Simulation summary

Task: estimate the harmonic transition-state theory on optB88-vdW//rev-vdW-DF2 result for dissociation of adsorbed Ru(CO) into Ru* and CO* on Ru(10-11) (remark: the same calculation in rev-vdW-DF2 missed its lab check on barriers).
Answer: log10 of the forward rate constant in s⁻¹ (200 °C) 11.8, log10 of the forward rate constant in s⁻¹ (300 °C) 12.0, log10 of the forward rate constant in s⁻¹ (400 °C) 12.1 and log10 of the backward rate constant in s⁻¹ (300 °C, per site at unit coverages) 11.0

Task: estimate the harmonic transition-state theory on optB88-vdW//rev-vdW-DF2 result for NH3(ads) → NH2(ads) + H(ads) on the Rh(111) surface (remark: the same calculation in rev-vdW-DF2 missed its lab check on barriers).
Answer: log10 of the forward rate constant in s⁻¹ (200 °C) -1.3, log10 of the forward rate constant in s⁻¹ (300 °C) 1.1, log10 of the forward rate constant in s⁻¹ (400 °C) 2.7, log10 of the backward rate constant in s⁻¹ (300 °C, per site at unit coverages) 2.6 and log10 of the reaction probability per collision from the gas (300 °C) -5.1

Q: What does harmonic transition-state theory on RPBE//rev-vdW-DF2 give for the reaction (MeCp)* → cyclo[C(CH2)CHCHCHCH]* + H* on Al/Sc-terminated Al3Sc(111)?
A: The log10 of the forward rate constant in s⁻¹ (200 °C) is -1.0, the log10 of the forward rate constant in s⁻¹ (300 °C) is 1.4, the log10 of the forward rate constant in s⁻¹ (400 °C) is 3.2 and the log10 of the backward rate constant in s⁻¹ (300 °C, per site at unit coverages) is 3.6.

Q: What does harmonic transition-state theory on RPBE//rev-vdW-DF2 give for the reaction CHCHO* → HCO* + CH* on Mo(321)?
A: The log10 of the forward rate constant in s⁻¹ (200 °C) is 4.0, the log10 of the forward rate constant in s⁻¹ (300 °C) is 5.6, the log10 of the forward rate constant in s⁻¹ (400 °C) is 6.7 and the log10 of the backward rate constant in s⁻¹ (300 °C, per site at unit coverages) is 4.5.

Q: What does harmonic transition-state theory on RPBE//rev-vdW-DF2 give for the loss of one H atom from adsorbed CH3C(N)NH2 to the Al/Co-terminated CoAl(110) surface, leaving CH3C(N)NH* and H*?
A: The log10 of the forward rate constant in s⁻¹ (200 °C) is 4.1, the log10 of the forward rate constant in s⁻¹ (300 °C) is 5.7, the log10 of the forward rate constant in s⁻¹ (400 °C) is 6.8 and the log10 of the backward rate constant in s⁻¹ (300 °C, per site at unit coverages) is 2.2.

Task: estimate the harmonic transition-state theory on optB88-vdW//rev-vdW-DF2 result for the elementary step CH3CCH* + * → CH3CC* + H* on Al3Ti(110) with Al termination (remark: the same calculation in rev-vdW-DF2 missed its lab check on barriers).
Answer: log10 of the forward rate constant in s⁻¹ (200 °C) 5.2, log10 of the forward rate constant in s⁻¹ (300 °C) 6.8, log10 of the forward rate constant in s⁻¹ (400 °C) 7.9, log10 of the backward rate constant in s⁻¹ (300 °C, per site at unit coverages) 10.2 and log10 of the reaction probability per collision from the gas (300 °C) 0.0

Task: estimate the harmonic transition-state theory on optB88-vdW//rev-vdW-DF2 result for the reaction cyclo[C(CHC)CCHCHCH]* → cyclo[C(CHC)CCCHCH]* + H* on Al-terminated RuAl(100) (remark: the same calculation in rev-vdW-DF2 missed its lab check on barriers).
Answer: log10 of the forward rate constant in s⁻¹ (200 °C) -2.9, log10 of the forward rate constant in s⁻¹ (300 °C) 0.1, log10 of the forward rate constant in s⁻¹ (400 °C) 2.2 and log10 of the backward rate constant in s⁻¹ (300 °C, per site at unit coverages) 1.6

Task: estimate the harmonic transition-state theory on rev-vdW-DF2 result for the reaction iPr-amd* → CH3CH(CH3)NC(CH3)NC(CH3)CH3* + H* on Al/Ni-terminated NiAl(110) (iPr-amd: N,N'-diisopropylacetamidinate) (remark: this method missed its lab check on barriers).
Answer: log10 of the forward rate constant in s⁻¹ (200 °C) 1.0, log10 of the forward rate constant in s⁻¹ (300 °C) 2.9, log10 of the forward rate constant in s⁻¹ (400 °C) 4.3 and log10 of the backward rate constant in s⁻¹ (300 °C, per site at unit coverages) 6.8

Q: What does harmonic transition-state theory on r²SCAN+rVV10//rev-vdW-DF2 give for C2H4* → CH2CH* + H* on Ir(111) already carrying 3.9 × 10¹⁴ C adatoms/cm² (slab cell with a surface area of 1.03 nm²) (remark: the same calculation in rev-vdW-DF2 missed its lab check on clean surfaces' barriers; the search may have missed a lower arrangement of the layer)?
A: The log10 of the forward rate constant in s⁻¹ (200 °C) is 10.0, the log10 of the forward rate constant in s⁻¹ (300 °C) is 10.5 and the log10 of the forward rate constant in s⁻¹ (400 °C) is 10.9.

Q: What does harmonic transition-state theory on RPBE//rev-vdW-DF2 give for the surface reaction Ta(CH3)3Cl* + AlH(CH3)2Cl* ⟶ Ta(CH3)4Cl* + AlH(CH3)Cl* on the Al-terminated Al3Ta(110) slab (remark: close to its periodic image, so may depend on the cell's size)?
A: The log10 of the forward rate constant in s⁻¹ (200 °C, per site at unit coverages) is -14.2, the log10 of the forward rate constant in s⁻¹ (300 °C, per site at unit coverages) is -9.8, the log10 of the forward rate constant in s⁻¹ (400 °C, per site at unit coverages) is -6.7 and the log10 of the backward rate constant in s⁻¹ (300 °C, per site at unit coverages) is 1.3.

Task: estimate the harmonic transition-state theory on rev-vdW-DF2 result for the reaction MoI* → Mo* + I* on Mo/N-terminated β-Mo2N(001) (remark: this method missed its lab check on barriers).
Answer: log10 of the forward rate constant in s⁻¹ (200 °C) 11.0, log10 of the forward rate constant in s⁻¹ (300 °C) 11.3, log10 of the forward rate constant in s⁻¹ (400 °C) 11.5 and log10 of the backward rate constant in s⁻¹ (300 °C, per site at unit coverages) 9.4

Task: estimate the harmonic transition-state theory on optB88-vdW//rev-vdW-DF2 result for Ir(CH2CHCH2)3* → Ir(CH2CHCH2)2* + CH2CHCH2* over the Si-terminated (011) facet of IrSi (b < a < c) (remark: the same calculation in rev-vdW-DF2 missed its lab check on barriers; the barrier may be far too high, as the path may not begin at the reactant's lowest pose; DFT didn't follow the whole path).
Answer: log10 of the forward rate constant in s⁻¹ (200 °C) 4.2, log10 of the forward rate constant in s⁻¹ (300 °C) 5.7, log10 of the forward rate constant in s⁻¹ (400 °C) 6.8, log10 of the backward rate constant in s⁻¹ (300 °C, per site at unit coverages) -6.8 and log10 of the reaction probability per collision from the gas (300 °C) 0.0